compound & case & functional & remark & initial-state S 2p3/2 chemical shift referenced to the substrate signal [eV] \\
\hline
zb-ZnS(110) with one H2S per outermost Zn, 1/3 dissociated into SH + H & surface S atom (bonded to Zn, and to W of the adsorbate; accepting 2 H bonds from S; 0.2 Å below the adsorbate-free surface's top heavy atom) beside the adsorbed product of the step S-H* + WF6 → S-WF5* + HF, surface coverage 0.82 nm⁻² & r2SCAN ΔSCF on r2SCAN+rVV10 geometries & its lab check passed, but had no case like this; the surface is metastable, as it has a lower form; the product may have lower forms & -0.03 \\